Q: What does HSE give for Mg2CoSn (P63/mmc) (+0.5% biaxial strain in the (0001) plane)?
A: The computed electronic band gap is 0.00 eV.